DFT results

Compound; Symmetry; Theory; Result
HfNbPt4; No. 12; r2SCAN meta-GGA; "interband ε2 (0.5 eV) 14; interband ε2 (0.75 eV) 14; interband ε2 (1 eV) 17; interband ε2 (1.25 eV) 16; interband ε2 (1.5 eV) 14; interband ε2 (2 eV) 15"
Hf4SnC2P; No. 187; r2SCAN meta-GGA; "interband ε2 (0.5 eV) 29; interband ε2 (0.75 eV) 34; interband ε2 (1 eV) 22; interband ε2 (1.25 eV) 22; interband ε2 (1.5 eV) 27; interband ε2 (2 eV) 20"
TiWB3; No. 63; r2SCAN meta-GGA; "interband ε2 (0.5 eV) 56; interband ε2 (0.75 eV) 54; interband ε2 (1 eV) 44; interband ε2 (1.25 eV) 36; interband ε2 (1.5 eV) 27; interband ε2 (2 eV) 21"
Y2Ni2Ga; C2/c; r2SCAN meta-GGA; "interband ε2 (3 eV) 11; interband ε2 (5 eV) 7.1"
Sc2Ag3Zn4; No. 164; r2SCAN meta-GGA; "interband ε2 (3 eV) 8.8; interband ε2 (5 eV) 7.1"
Pt5AgSi; No. 123; r2SCAN meta-GGA; "interband ε2 (0.5 eV) 90; interband ε2 (0.75 eV) 47; interband ε2 (1 eV) 33; interband ε2 (1.25 eV) 24; interband ε2 (1.5 eV) 23; interband ε2 (2 eV) 22"
Ca2Mg2Cu; Cmc21; r2SCAN meta-GGA; "interband ε2 (0.5 eV) 121; interband ε2 (0.75 eV) 77; interband ε2 (1 eV) 42; interband ε2 (1.25 eV) 25; interband ε2 (1.5 eV) 16; interband ε2 (2 eV) 8.8"
La3Pt4Ga4; Immm; r2SCAN meta-GGA; "interband ε2 (0.5 eV) 67; interband ε2 (0.75 eV) 42; interband ε2 (1 eV) 31; interband ε2 (1.25 eV) 25; interband ε2 (1.5 eV) 27; interband ε2 (2 eV) 15"